Simulation summary

MACE-MPA-0 (machine-learned potential) predicts that HfZrRuRh (space group F-43m) has a longitudinal speed of sound in a polycrystal of 4.627 km/s, a transverse speed of sound in a polycrystal of 2.054 km/s and an elastic Debye temperature of 265.6 K.
PET-MAD-S 1.6 (machine-learned potential) gives Fr2PdH6 (space group Fm-3m) a longitudinal speed of sound in a polycrystal of 1.813 km/s, a transverse speed of sound in a polycrystal of 0.965 km/s and an elastic Debye temperature of 111.9 K.
DFT-PBEsol predicts that NaCdP (space group F-43m) has a longitudinal speed of sound in a polycrystal of 4.567 km/s, a transverse speed of sound in a polycrystal of 2.612 km/s and an elastic Debye temperature of 312.6 K.
PET-OMat-S (machine-learned potential) predicts that A15 triniobium germanide has a longitudinal speed of sound in a polycrystal of 5.383 km/s, a transverse speed of sound in a polycrystal of 2.727 km/s and an elastic Debye temperature of 352.0 K. In the lab, it shows a longitudinal speed of sound of 5.78 km/s (300 K), a transverse speed of sound of 2.9 km/s (300 K) and a Debye temperature of 302 K.